DFT results

Formula, Symmetry, Case, Theory, Remark, Calculated energy band gap [eV], measured
Ba-Pd-Au-Ga compound Ba₂PdAu₃Ga₄, "P4̄m2, no. 115", -, HSE12s, -, 0.00, -
Ti-Ni-Cu compound TiNiCu₂, "P2₁/m, no. 11", "+1% biaxial strain parallel to (001), zero out-of-plane strain", r²SCAN, -, 0.00, -
calcium ruthenium copper silicide (CaRuCuSi₂), "C2, no. 5", -, PBEsol, -, 0.00, -
Au-Cu-Sn compound Au₂Cu₄Sn₃, "C2/m, no. 12", -, r²SCAN, -, 0.00, -
Ga₂STe₂, "Imm2, no. 44", "biaxial ε_∥ = -0.75%, (100) plane", DSH, -, 2.54, -
W-Mo-Pt compound W₃Mo₃Pt₂, "P4̄m2, no. 115", "biaxial ε_∥ = +2.4%, (001) plane", LDA+SOC, -, 0.00, -
Mn-Co-Tl compound MnCo₅Tl₆, "Cmmm, no. 65", "biaxial ε_∥ = -1%, (001) plane", HSE06, -, 0.00, -
Ba5AuZn4, P4/mmm, +1.5% uniaxial strain along [100], r²SCAN+rVV10+SOC, -, 0.00, -
cubic GeTe, "Fm3̄m, no. 225", -, HSE06, doubtful, 0.46, "GeTe (amorphous): optical gap 0.7 eV (298 K, Tauc gap)"
Ga₆NP₄As, "P3m1, no. 156", at a pressure of 5 GPa, r²SCAN, -, 0.00, -
1T-NiLi₂O₂, -, "spiral magnetic structure, 120° turn angle", HSE06, -, 4.94, -
tin phosphide (SnP), "P3̄m1, no. 164", -, HSE06+D3(BJ), -, 0.00, -